Calculated properties

r2SCAN+rVV10 run on B4 Cs1 Hf8 S18 Sc12 (space group No. 25) finished: magnetization M = 0.00 μ_B/atom
r2SCAN run on BaCuSeCl (space group P4/nmm) finished: magnetization M = 0.00 μ_B/atom
r2SCAN+rVV10 run on Bi1 Cu1 Se2 (space group No. 164) finished: magnetization M = 0.00 μ_B/atom
r2SCAN run on Ac2 Ba6 Cu3 N6 O6 Sr4 (space group No. 71) (remark: the magnetic order is undecided) finished: magnetization M = 0.04 μ_B/atom
r2SCAN+rVV10 run on Ca2Y2O5 (space group R-3m) finished: magnetization M = 0.00 μ_B/atom
r2SCAN run on Ba3 Cs1 Mo3 O20 Rb1 Re2 (space group No. 5) finished: magnetization M = 0.00 μ_B/atom
r2SCAN+rVV10 run on CsK2LiBaMg3F12 (space group Cmcm) finished: magnetization M = 0.00 μ_B/atom
r2SCAN+rVV10 run on Bi2HgO4 (space group P21/c) finished: magnetization M = 0.00 μ_B/atom